According to PET-OMAD-S (machine-learned potential), GaIn₃Sb₂As₂ (P-4m2) has an enthalpy of formation of -0.13 eV/atom.
At the PET-MAD-S 1.6+D3(BJ) (machine-learned potential) level, HfSSe (C2/m) shows an enthalpy of formation of -1.72 eV/atom.
At the PW91 level, HfZrO4 (R-3m) (remark: doubtful: it includes the strain energy of another functional's geometry) shows an enthalpy of formation of -3.53 eV/atom.
According to DFT (PBEsol), InAuK₂Cl₆ (Fm-3m) has an enthalpy of formation of -1.23 eV/atom.
According to DFT (PBEsol), Lu₄AsPSe₃ (P-6m2) has an enthalpy of formation of -1.29 eV/atom.
At the DFT (LDA) level, InGa₂N₃ (P-3m1) shows an enthalpy of formation of -0.19 eV/atom.
At the r2SCAN+SOC level, SnMgPb₄Te₆ (P-3m1) (remark: doubtful: it includes the strain energy of another functional's geometry) shows an enthalpy of formation of -0.47 eV/atom.
At the DFT (PBE) level, Fe₄P (P-43m) shows an enthalpy of formation of 0.54 eV/atom.
At the PET-OMAD-S (machine-learned potential) level, Cs3BrI2 (P4/mmm) shows an enthalpy of formation of -1.73 eV/atom.
At the MACE-MPA-0 (machine-learned potential) level, Zn₃MgO₄ (P3m1) shows an enthalpy of formation of -1.87 eV/atom.
At the DFT (PBEsol) level, Pb2ZrTiO6 (P4/mmm) shows an enthalpy of formation of -2.42 eV/atom.
At the rVV10 level, Al₂KRbF₈ (Cmmm) shows an enthalpy of formation of -3.51 eV/atom.
At the DFT (r2SCAN) level, SrSnS3 (Pnma) (remark: doubtful: it includes the strain energy of another functional's geometry) shows an enthalpy of formation of -1.22 eV/atom.
According to PBE+D3(BJ), AgScI₄ (P2/m) has an enthalpy of formation of -1.16 eV/atom.
According to rVV10, WHfSe₂Te₂ (P3m1) has an enthalpy of formation of -0.45 eV/atom.
At the DFT (PBE) level, Bi₄Cr₂CaSr (P4mm) (remark: not the ground state) shows an enthalpy of formation of -0.18 eV/atom.
According to PET-OMat-S (machine-learned potential), PdMnTe2Se2 (P2/m) has an enthalpy of formation of -0.32 eV/atom.
According to rev-vdW-DF2, an isolated sheet of Cd₂SeS (remark: doubtful: it includes the strain energy of another functional's geometry) has an enthalpy of formation of -0.34 eV/atom.
At the DFT (LDA) level, MgCd₂F₆ (P-3m1) shows an enthalpy of formation of -2.92 eV/atom.
According to PW91, Zn₄SSe₂Te (Pmm2) has an enthalpy of formation of -0.58 eV/atom.
According to DFT (LDA), Al₄N₃As (P3m1) has an enthalpy of formation of -1.19 eV/atom.
According to DFT (LDA), YBiO₂Te (I4mm) has an enthalpy of formation of -2.16 eV/atom.
When La2O3 (A-type hexagonal, P-3m1) is measured, the formation enthalpy is -3.72 eV/atom (298 K). According to DFT (PBE), La₂O₃ (P6/mmm) (started as P-62m) has an enthalpy of formation of -3.24 eV/atom.
According to DFT (r2SCAN), Ga₂YBN₄ (P3m1) has an enthalpy of formation of -0.55 eV/atom.